DFT results

La6CN2O3 in C2/m, neutral La interstitial, 36-atom cell / DFT-r2SCAN / electronic DOS in a window of about ±0.4 eV centered on the Fermi energy 0.318 states/eV per atom
AgAuS2 in C2/m, (010) surface, 5.4 Å film / MVS / electronic DOS in a window of about ±0.2 eV centered on the Fermi energy 0.803 states/eV per atom
Hf2Ni9Al in P4/mmm, V(Al)⁰, 48-atom host supercell / DFT-r2SCAN / electronic DOS in a window of about ±0.4 eV centered on the Fermi energy 0.565 states/eV per atom / DOS spin polarization near E_F -38.14 % / net spin magnetization integrated over the cell 4.504 Bohr magnetons / maximum local spin moment 0.491 Bohr magnetons
Ta2RhC in R-3m, neutral Ta vacancy, 28-atom cell, from the pure elements / DFT-PBEsol / ΔE_f 3.9 eV